Simulation summary

GLLB-SC predicts that indium gallium aluminum selenide (InGaAl2Se6) (space group Pm) (+4.5% shear strain between [001] and [010]) has a mh* (harmonic average over directions) of 0.817 mₑ.
GGA-PBEsol predicts that ordered Ge2.5Si0.5N4 (space group Pm) (+1% uniaxial strain along [010]) (remark: doubtful) has a mh* (harmonic average over directions) of 1.583 mₑ.
GGA-PBE gives Al3PAs2 (space group Cc) a mh* (harmonic average over directions) of 0.271 mₑ, a shear modulus (VRH average) of 42.17 GPa, a VRH Young's modulus of 105.9 GPa, a highest phonon frequency at q = 0 for the cell used in the calculation of 407.0 1/cm and a relative energy vs. Imm2 ordering of -0.480 meV/atom.
LDA predicts that PbHg2I6 (space group R3m) has a mh* (harmonic average over directions) of 0.692 mₑ.
LDA gives Sr2HfSiO6 (space group Fm-3m) (remark: doubtful) a mh* (harmonic average over directions) of 1.109 mₑ.
r²SCAN predicts that chromous oxide (space group P42/mmc) (remark: doubtful) has a mh* (harmonic average over directions) of 3.989 mₑ.
GFN1-xTB (tight binding) predicts that ordered Ge0.1875Si0.8125 (space group Cm) (+1.6% biaxial strain in the (001) plane) has a mh* (harmonic average over directions) of 0.286 mₑ, a strain energy per atom of 5.030 meV/atom and a mean in-plane normal stress in the tension-positive convention of 2.205 GPa.
GGA-PBEsol predicts that cadmium indium gallium selenide (CdInGaSe4) (space group I-4) has a mh* (harmonic average over directions) of 0.240 mₑ.